Simulation summary

formula; symmetry; functional; theoretical smallest direct gap [eV]
CrNaPO4; C2/c, No. 15; r2SCAN+U+rVV10; 2.59